At the r2SCAN level, substitutional Cu on the Nb site in amorphous NbN (unweighted average over sites) (remark: not checked against measurements; a learned potential made the glass; some hops end in hardly any well; only 2 sites gave a value; sites were chosen for an easy hop of the host's atom) shows a vacancy exchange barrier with a neighboring Nb vacancy of 0.17 eV.

According to r2SCAN, substitutional Ag on the Nb site in amorphous NbN (unweighted average over sites) (remark: not checked against measurements; a learned potential made the glass; only 1 site gave a value; sites were chosen for an easy hop of the host's atom) has a vacancy exchange barrier with a neighboring Nb vacancy of 0.99 eV and an E_a(vacancy hop) − E_a(Nb self-hop), from barrier difference minus vacancy binding of -0.09 eV.